Ba₂GeP₂ (P2₁/c, monoclinic) by r²SCAN+rVV10 => root-mean-square displacement of Ba along one axis at 298 K 0.104 Å, root-mean-square displacement of Ge along one axis at 298 K 0.098 Å, root-mean-square displacement of P along one axis at 298 K 0.104 Å
Zn₅Al₂S₈ (I4̄m2, tetragonal), 600 K by DFT-r2SCAN => κ_lat 5.3 W/mK, isotopically pure lattice thermal conductivity 5.3 W/mK, polycrystalline lattice thermal conductivity (100 nm grain size) 2.9 W/mK, lattice heat diffusivity 2.6 mm²/s, isochoric heat capacity Cv 2.00 MJ/(m³ K), anharmonic phonon line width in % of frequency (heat-capacity-weighted average) 2.3